Computed values

Ba2Ac2Te5 [Cmce, orthorhombic] was studied in r2SCAN+rVV10, where its formation energy equals -2.01 eV per atom. K3YSc2S6 [C2/m] was studied in DFT (r2SCAN), where its formation energy equals -2.08 eV per atom. CoIr5Al6 [Cmmm, orthorhombic] was studied in DFT (r2SCAN), where its formation energy equals -0.97 eV per atom. Within r2SCAN+rVV10, Tl3GaBr6 [Cmc21, orthorhombic] is found to have a formation energy of -0.93 eV per atom. AgCu3O2 [R-3m] was studied in DFT (r2SCAN), where its formation energy equals -0.44 eV per atom. Within DFT (r2SCAN), Tl2GeTe3O12 [R-3m] is found to have a formation energy of -1.17 eV per atom. Ca8Bi5As [I-4, tetragonal] was studied in r2SCAN+rVV10, where its formation energy equals -1.07 eV per atom. C9H24CoNP2S [P-1, triclinic] was studied in r2SCAN+rVV10, where its formation energy equals -0.16 eV per atom. Within r2SCAN+rVV10, SrCuSb2 [P4/nmm, tetragonal] is found to have a formation energy of -0.60 eV per atom. Pb2FePuO8 [Cmmm, orthorhombic] was studied in r2SCAN+U, where its formation energy equals -1.70 eV per atom. Within r2SCAN+rVV10, Cs3PbCe3Te8 [R-3m, rhombohedral] is found to have a formation energy of -1.34 eV per atom. Within r2SCAN+U+rVV10, ScVCl6 [C2/c, monoclinic] is found to have a formation energy of -1.95 eV per atom.